First-principles data

Crystal; System; Functional; Remark; Quadrupole coupling C_Q of ¹⁷O [MHz]
amorphous InGaZnO4 of low density (5.24 g/cm³); "O atom (bonded to 1 In, 1 Ga and 2 Zn; 2.83 Å from the defect) at interstitial H (charge -1; as a hydroxyl; nearest metals Ga at 2.5 Å, In at 2.6 Å, In at 2.8 Å, In at 2.8 Å and In at 3.1 Å)"; HSE06 on r2SCAN geometries; "such values missed their lab check; a learned potential made the glass; metals trap two of the electrons, and in HSE06 such forms are almost never as stable as charge +1"; 3.36